Calculated properties

Q: What does rev-vdW-DF2 give for Hf(NEtMe)4 adsorbed on bare Ta(110) (coverage 0.81 per nm², intact)?
A: The shortest bond from adsorbate N to surface Ta is 2.29 Å.